Computed values

compound & space group & system & method & result \\
\hline
BaCaCuAl & R3m & - & rev-vdW-DF2 & DOS near E$_{F}$ (about ±0.4 eV) 0.927 states/eV per atom \\
Pd$_{2}$AgTe$_{4}$ & Fd$\bar{3}$m & sodium at the silver position, 1 of 8 replaced & r2SCAN meta-GGA & DOS near E$_{F}$ (about ±0.4 eV) 0.559 states/eV per atom \\
InAl$_{2}$P$_{2}$Sb & P3m1 & silicon at the phosphorus position (next to 3 Al and 1 In), 12.5% Si-doped & SCAN & DOS near E$_{F}$ (about ±0.4 eV) 0.085 states/eV per atom \\
W3Si4 & I4/mmm & Zn substituting for Si (10-fold site), 5% Zn & rev-vdW-DF2 & DOS near E$_{F}$ (about ±0.4 eV) 0.259 states/eV per atom \\
GdAl3C3 & P63/mmc & neutral Al vacancy (3-fold site), 42-atom cell & GGA-PBEsol & DOS near E$_{F}$ (about ±0.4 eV) 0.230 states/eV per atom; spin polarization P close to the Fermi level 26.22 %; net magnetic moment of the simulation cell (spin only) 39.08 μB; highest spin moment of any atom 6.869 μB \\
Au$_{2}$In$_{3}$Sb & P$\bar{4}$m2 & - & r2SCAN meta-GGA & DOS near E$_{F}$ (about ±0.4 eV) 0.335 states/eV per atom \\
moncheite (platinum ditelluride) & - & tin at the tellurium position, 5.56% Sn-doped & DFT-LDA & DOS near E$_{F}$ (about ±0.4 eV) 0.388 states/eV per atom \\
Hf$_{5}$Ti$_{3}$Zn$_{2}$ & Amm2 & - & DFT-LDA & DOS near E$_{F}$ (about ±0.4 eV) 1.194 states/eV per atom \\
MAX-phase Ti$_{2}$GaN & - & bismuth at the gallium position, 1 of 8 replaced & GGA-PBEsol & DOS near E$_{F}$ (about ±0.4 eV) 0.467 states/eV per atom \\
Cu$_{2}$HgSnS$_{2}$Te$_{2}$ & Fmm2 & cadmium at the mercury position, 1 of 4 replaced & r2SCAN meta-GGA & DOS near E$_{F}$ (about ±0.4 eV) 0.145 states/eV per atom \\
IrGa2 & P-62m & - & GGA-PBEsol & DOS near E$_{F}$ (about ±0.4 eV) 0.311 states/eV per atom \\
YCo$_{9}$Si$_{2}$ & I4$_{1}$/amd & nickel at the cobalt position (12-fold site), 1 of 18 replaced & r2SCAN meta-GGA & DOS near E$_{F}$ (about ±0.4 eV) 0.919 states/eV per atom; spin polarization P close to the Fermi level -52.83 %; net magnetic moment of the simulation cell (spin only) 21.39 μB; highest spin moment of any atom 1.392 μB \\
3R-niobium diselenide & R3m & - & optB86b-vdW & DOS near E$_{F}$ (about ±0.4 eV) 0.738 states/eV per atom \\
La$_{2}$Au$_{4}$Ga$_{3}$Sb & P$\bar{4}$m2 & neutral gallium-on-gold antisite defect (site 2 of 3), simulation box of 30 atoms & r2SCAN meta-GGA & DOS near E$_{F}$ (about ±0.4 eV) 0.410 states/eV per atom \\
Hf2RuSi2 & C2/m & neutral Hf vacancy (15-fold site), 30-atom cell & HSE06 hybrid DFT & DOS near E$_{F}$ (about ±0.4 eV) 0.352 states/eV per atom \\
Ta3Si5C8 & Pm & In substituting for Si (site 3 of 5), 1 in 10 & GGA-PBEsol & DOS near E$_{F}$ (about ±0.4 eV) 0.339 states/eV per atom \\
WGeSi & Fmm2 & - & N12 & DOS near E$_{F}$ (about ±0.4 eV) 0.203 states/eV per atom \\
orthorhombic YVO$_{3}$ & - & lead at the yttrium position, 1 of 8 replaced & r2SCAN meta-GGA & DOS near E$_{F}$ (about ±0.4 eV) 0.280 states/eV per atom; spin polarization P close to the Fermi level 100 %; net magnetic moment of the simulation cell (spin only) 15 μB; highest spin moment of any atom 1.582 μB \\
A15 Mo$_{3}$Al & - & magnesium at the aluminum position, 1 of 8 replaced & HSE06 hybrid DFT & DOS near E$_{F}$ (about ±0.4 eV) 0.340 states/eV per atom \\
ScNi$_{7}$ & P$\bar{6}$m2 & - & r2SCAN meta-GGA & DOS near E$_{F}$ (about ±0.4 eV) 1.080 states/eV per atom; spin polarization P close to the Fermi level -65.56 %; highest spin moment of any atom 0.660 μB \\
Pd$_{3}$In & Pm$\bar{3}$m & antimony at the palladium position, 1 of 24 replaced & r2SCAN meta-GGA & DOS near E$_{F}$ (about ±0.4 eV) 0.413 states/eV per atom \\
In$_{7}$As$_{2}$Sb$_{5}$ & C2/m & neutral antimony-on-arsenic antisite defect, simulation box of 42 atoms & optPBE-vdW & DOS near E$_{F}$ (about ±0.4 eV) 0.568 states/eV per atom \\
Ge$_{5}$Si$_{9}$C$_{2}$ & Pmm2 & gallium at the germanium position (next to 1 C), 1 of 20 replaced & BEEF-vdW & DOS near E$_{F}$ (about ±0.4 eV) 0.084 states/eV per atom \\
LaFeAl$_{4}$ & Pmma & - & DFT-LDA & DOS near E$_{F}$ (about ±0.4 eV) 0.612 states/eV per atom \\